Simulation summary

Crystal, Space group, Method, Unsigned quadrupole coupling constant (QCC) of N [MHz], max. NQR freq. (N) [MHz]
La3Ta2P2N4, I4/mmm, r2SCAN, 1.61, 1.35